First-principles data

NiMnLiSi [F-43m] (transition: Curie) was studied in r2SCAN linear response, where its Curie-Weiss temperature from linear response equals 1664 K and its width of the magnon spectrum calculated by linear response equals 266 meV.
Within r2SCAN linear response, V2CsHS2 [P4/mmm] (transition: Néel) is found to have a Curie-Weiss temperature from linear response of -1323 K, a width of the magnon spectrum calculated by linear response of 403 meV and a linear-response magnon speed of 112.2 km s⁻¹.